Crystal & System & Theory & Remark & Work function φ [eV] \\
\hline
In$_2$S$_4$Zn & neutral Zn monovacancy in a sheet, 28-atom supercell & r2SCAN & doubtful & 7.13 \\